Calculated properties

SiGe oxide etching by aqueous HF plus H3O⁺ (cluster Ge(OH)3-OSiH3, Ge-O bond broken), 3 extra explicit H2O, [preassociated etchant] = 1 M, associative mechanism by DLPNO-CCSD(T)/CBS//B3LYP-D4 plus ωB97M-V/SMD solvation (remark: this method missed its lab check) → ΔG(separated reactants → reactant complex) at 25 °C 32.4 kJ/mol, free energy of TS1 (Ge–F formation with H transfer) relative to the isolated reactants at 25 °C 47.4 kJ/mol, Gibbs free energy of the first intermediate (adduct) relative to the separated reactants at 25 °C 45.9 kJ/mol, relative Gibbs energy of the adduct INT2 (25 °C, separated reactants as zero) 31.3 kJ/mol, relative Gibbs energy of TS3 (Ge-O scission, 25 °C, separated reactants = 0) 30.4 kJ/mol, relative free energy of the product complex (PC) at 25 °C, with the sum of the isolated reactants set to zero 25.3 kJ/mol
aqueous HF etch step on SiN_x (cage cluster Si4(NH)6, Si-N bond broken at corner SiF-NH, other corners H-passivated), associative pathway, 3 additional explicit waters, etchant concentration 1 mol/L by PBE0-D3(BJ)/SMD//B3LYP-D4 (remark: this method missed its lab check) → ΔG(separated reactants → reactant complex) at 25 °C 10.6 kJ/mol, activation free energy from the separated reactants to the first transition state (Si–F bond formation) at 25 °C 36.5 kJ/mol, Gibbs free energy of the first intermediate (adduct) relative to the separated reactants at 25 °C -48.5 kJ/mol, relative Gibbs energy of the adduct INT2 (25 °C, separated reactants as zero) -44.1 kJ/mol, relative free energy of the product complex (PC) at 25 °C, with the sum of the isolated reactants set to zero -113.7 kJ/mol
the aqueous cleavage of the Si-C bond of Si(OH)3-CH2SiH3 (a cluster model of SiC or SiCO) by water, 3 further explicit waters, in pure water, associative path by LC-ωPBE-D3(BJ)/SMD//B3LYP-D4 (remark: this method missed its lab check) → ΔG(separated reactants → reactant complex) at 25 °C 14.8 kJ/mol, ΔG(INT) vs. separated reactants (adduct, 25 °C) 110.8 kJ/mol, ΔG(TS2) vs. separated reactants (Si–C scission, 2 H transfers, 25 °C) 193.3 kJ/mol, relative free energy of the product complex (PC) at 25 °C, with the sum of the isolated reactants set to zero -62.7 kJ/mol
cleavage of the Si–O bond by aqueous F⁻ in the Si(OH)F2-OSiH3 cluster model of SiO2, associative pathway, 2 additional explicit waters, etchant concentration 1 mol/L by ωB97M-V/C-PCM//B3LYP-D4 (remark: this method missed its lab check) → ΔG(separated reactants → reactant complex) at 25 °C -4.8 kJ/mol, activation free energy from the separated reactants to the first transition state (Si–F bond formation) at 25 °C 4.3 kJ/mol, Gibbs free energy of the first intermediate (adduct) relative to the separated reactants at 25 °C -32.8 kJ/mol, relative Gibbs energy of the adduct INT2 (25 °C, separated reactants as zero) -2.6 kJ/mol, Gibbs free energy at 25 °C of the 3rd activated complex (Si-O bond scission plus 2 hydrogen transfers) minus that of the isolated reactants 45.5 kJ/mol, relative free energy of the product complex (PC) at 25 °C, with the sum of the isolated reactants set to zero -27.1 kJ/mol
aqueous-phase scission of the germanium–silicon bond in GeH(SiH3)(OH)-SiH3 (a molecular model for SiGe) by the HF2⁻ ion, 3 additional explicit water molecules, 1 M etchant, direct pathway without adduct formation by LC-ωPBE-D3(BJ)/SMD//B3LYP-D4 (remark: this method missed its lab check) → ΔG(separated reactants → reactant complex) at 25 °C 22.8 kJ/mol, G(TS) − G(separated reactants) at 25 °C for forming Ge-F, breaking Ge-Si and transferring H 156.0 kJ/mol, relative free energy of the product complex (PC) at 25 °C, with the sum of the isolated reactants set to zero 1.8 kJ/mol
wet chemical oxidation of the Ge-Te bond in GeTe (cluster model GeH2(OH)-TeGeH3) by aqueous H2O2, 3 additional explicit water molecules, 1 M etchant, stepwise oxidation by LC-ωPBE-D3(BJ)/SMD//B3LYP-D4 (remark: this method missed its lab check) → ΔG(separated reactants → reactant complex) at 25 °C 20.6 kJ/mol, Gibbs energy of the first transition state relative to the separated reactants (Te-O forms, O-O breaks and H transfer, 25 °C) 142.5 kJ/mol, Gibbs energy of the first intermediate relative to the separated reactants (with the bond whole after the oxidant has split, 25 °C) -109.0 kJ/mol, Gibbs energy of the second intermediate relative to the separated reactants (with the bond whole after the oxidant has split, 25 °C) -141.9 kJ/mol, ΔG of TS3 vs. separated reactants (Te-O bond forming, 2 H transfers, 25 °C) -124.9 kJ/mol, Gibbs energy of the third intermediate relative to the separated reactants (with the bond whole after the oxidant has split, 25 °C) -133.8 kJ/mol
the aqueous cleavage of the B-O bond of B(OH)F-OSi(OH)3 (a cluster model of borosilicate glass) by water, 3 further explicit waters, in pure water, associative path by LC-ωPBE-D3(BJ)/SMD//B3LYP-D4 (remark: this method missed its lab check) → ΔG(separated reactants → reactant complex) at 25 °C 9.0 kJ/mol, activation free energy from the separated reactants to the first transition state (B–O bond formation) at 25 °C 25.5 kJ/mol, Gibbs free energy of the first intermediate (adduct) relative to the separated reactants at 25 °C -0.3 kJ/mol, relative Gibbs energy of the adduct INT2 (25 °C, separated reactants as zero) 6.8 kJ/mol, relative Gibbs energy of intermediate 3 (adduct, 25 °C, separated reactants = 0) 18.4 kJ/mol, G(TS4) − G(separated reactants) for B-O cleavage at 25 °C 33.1 kJ/mol
Si–O bond-breaking reaction in aqueous HF2⁻ etching of strained SiO2, modeled at SiF2-O in the ring cluster SiF2O(SiH2O), associative pathway, 3 additional explicit waters, etchant concentration 1 mol/L by ωB97M-V/SMD//B3LYP-D4 (remark: this method missed its lab check) → ΔG(separated reactants → reactant complex) at 25 °C 24.6 kJ/mol, Gibbs free energy of the first intermediate (adduct) relative to the separated reactants at 25 °C -34.1 kJ/mol, ΔG(TS2, 2 H transfers) vs. separated reactants at 25 °C -32.0 kJ/mol, relative Gibbs energy of the adduct INT2 (25 °C, separated reactants as zero) -53.4 kJ/mol, Gibbs energy of the third transition state relative to the separated reactants (Si-F forms, Si-O breaks and 4 H transfers, 25 °C) -18.1 kJ/mol, relative free energy of the product complex (PC) at 25 °C, with the sum of the isolated reactants set to zero -145.6 kJ/mol
breaking of the silicon-hydrogen bond in Si(GeH3)F2-H (a molecular model of SiGe) by the F⁻ ion in water, associative pathway, 3 additional explicit waters, etchant concentration 1 mol/L by ωB97M-V/C-PCM//B3LYP-D4 (remark: this method missed its lab check) → ΔG(separated reactants → reactant complex) at 25 °C 29.4 kJ/mol, Gibbs free energy of the first intermediate (adduct) relative to the separated reactants at 25 °C -18.9 kJ/mol, Gibbs energy of the second transition state relative to the separated reactants (Si-O forms and Si-F breaks, 25 °C) 46.8 kJ/mol, relative Gibbs energy of the adduct INT2 (25 °C, separated reactants as zero) 11.5 kJ/mol, relative Gibbs energy of the third transition state (Si-F bond formation, 25 °C, separated reactants = 0) 51.1 kJ/mol, relative Gibbs energy of intermediate 3 (adduct, 25 °C, separated reactants = 0) 2.5 kJ/mol
aqueous Si(SiH3)F2-SiH3 + H2O reaction assisted by HF (Si–Si cleavage in a cluster model of silicon), associative pathway, 3 additional explicit waters, etchant concentration 1 mol/L by PBE0-D3(BJ)/SMD//B3LYP-D4 (remark: this method missed its lab check) → ΔG(separated reactants → reactant complex) at 25 °C 33.9 kJ/mol, free energy of TS1 (Si–O formation with H transfer) relative to the isolated reactants at 25 °C 55.4 kJ/mol, Gibbs free energy of the first intermediate (adduct) relative to the separated reactants at 25 °C 41.7 kJ/mol, ΔG(separated reactants → TS2) for Si–Si bond cleavage at 25 °C 95.4 kJ/mol, ΔG of the second intermediate vs. separated reactants (bond broken, new group bound to the center, 25 °C) 76.9 kJ/mol, TS3 Gibbs energy vs. free reactants (4 H transfers, 25 °C) 77.0 kJ/mol
the aqueous cleavage of the Si-O bond of Si(OH)2F-OSi(OH)3 (a cluster model of SiO2) by HF with H3PO4, 3 further explicit waters, etchant at 1 mol/L, its parts already together, associative path by LC-ωPBE-D3(BJ)/SMD//B3LYP-D4 (remark: this method missed its lab check) → ΔG(separated reactants → reactant complex) at 25 °C 22.2 kJ/mol, free energy of TS1 (Si–F formation with H transfer) relative to the isolated reactants at 25 °C 46.1 kJ/mol, Gibbs free energy of the first intermediate (adduct) relative to the separated reactants at 25 °C 24.2 kJ/mol, ΔG(separated reactants → TS2) at 25 °C (H transfer) 47.9 kJ/mol, relative Gibbs energy of the adduct INT2 (25 °C, separated reactants as zero) 44.9 kJ/mol, relative free energy of the product complex (PC) at 25 °C, with the sum of the isolated reactants set to zero 16.7 kJ/mol
acid hydrolysis of the Si-O bond in the silicon oxynitride cluster model Si(NHSiH3)2(OH)-OSiH3 by aqueous H3O⁺, associative pathway, 3 additional explicit waters, etchant concentration 1 mol/L by ωB97M-V/SMD//B3LYP-D4 (remark: this method missed its lab check) → ΔG(separated reactants → reactant complex) at 25 °C 26.2 kJ/mol, activation free energy from the separated reactants to the first transition state (Si–O bond formation) at 25 °C 50.8 kJ/mol, Gibbs free energy of the first intermediate (adduct) relative to the separated reactants at 25 °C 28.2 kJ/mol, ΔG(TS2, 3 H transfers) vs. separated reactants at 25 °C 60.5 kJ/mol, relative Gibbs energy of the adduct INT2 (25 °C, separated reactants as zero) 1.1 kJ/mol, relative Gibbs energy of the third transition state (Si-O bond formation, 25 °C, separated reactants = 0) 42.8 kJ/mol